formula & space group & method & compression modulus [GPa] \\
\hline
As₆GaIn₇P₂ & Pmm2 & PET-OMat-S (machine-learned potential) & 52 \\
SnSeS & P-4m2 & rev-vdW-DF2 & 28 \\